{"formula": "Li2Mg2Hg3Al2S9", "sg": "P1", "case": "P on S's site", "xc": "the study of a defect (r²SCAN+rVV10, against HSE06's band edges, with one trapped carrier's self-interaction removed)", "defect's formation energy in mid-gap, under the growth that favours it [eV]": 1.26}
{"formula": "monoclinic LuO4Ta", "sg": "P2/c", "case": "Cu(i)", "xc": "the study of a defect (r²SCAN, against HSE06's band edges)", "defect's formation energy in mid-gap, under the growth that favours it [eV]": 2.53, "mid-gap cost of interstitial Cu from its element [eV]": 2.53}
{"formula": "monoclinic Al10O19Si2", "sg": "Pm", "case": "Cl(i)", "xc": "the study of a defect (r²SCAN, against HSE06's band edges, with one trapped carrier's self-interaction removed)", "defect's formation energy in mid-gap, under the growth that favours it [eV]": 0.10, "mid-gap cost of interstitial Cl from its element [eV]": -1.10}
{"formula": "chalcopyrite BeN2Si", "case": "H(i)", "xc": "the study of a defect (r²SCAN, against HSE06's band edges)", "defect's formation energy in mid-gap, under the growth that favours it [eV]": 1.98}
{"formula": "LuYO3", "sg": "R-3", "case": "O vacancy", "xc": "the study of a defect (r²SCAN, against HSE06's band edges)", "defect's formation energy in mid-gap, under the growth that favours it [eV]": -0.63}
{"formula": "h-MgO", "sg": "P63/mmc", "case": "interstitial Cu", "xc": "the study of a defect (r²SCAN, against HSE06's band edges, with one trapped carrier's self-interaction removed)", "defect's formation energy in mid-gap, under the growth that favours it [eV]": 3.66, "mid-gap cost of interstitial Cu from its element [eV]": 3.66}
{"formula": "monoclinic BeCuInMgTe4", "sg": "Pc", "case": "H(i)", "xc": "the study of a defect (r²SCAN+rVV10, against HSE06's band edges)", "defect's formation energy in mid-gap, under the growth that favours it [eV]": 1.52}
{"formula": "orthorhombic Be3CdSe4", "sg": "Pna21", "case": "As(Se)", "xc": "the study of a defect (r²SCAN+rVV10, against HSE06's band edges, with one trapped carrier's self-interaction removed)", "defect's formation energy in mid-gap, under the growth that favours it [eV]": 0.29}